Calculated properties

formula & symmetry & method & result \\
\hline
Mn2Rh4AlSi & P4/mmm & r2SCAN meta-GGA & mass per unit volume 8.99 g cm⁻³; E_hull (compound itself excluded from the hull) -27 meV atom⁻¹; atomization energy per atom 5.39 eV/atom; DOS(EF) 0.14 per eV per atom \\
Rb3Y2H8 & I4/mmm & DFT (PBE) & cell volume per atom 17.6 Å³/atom \\